First-principles data

- Q³ α-cristobalite SiO2(101) surface (4.9 SiOH nm⁻²), band of the O-H stretch of hydrogen-bonded OH bonded to Hf and Si (one mode per cell) at the reacting site before the step O-HfI3* + NH3 → O-HfI2(NH2)* + HI (earlier: HfI4 binds at O-H and loses I as HI), computational cell 1.6 nm² in area: rev-vdW-DF2 (remark: not checked against measurements) out-of-plane IR intensity per cell 2.7 km/mol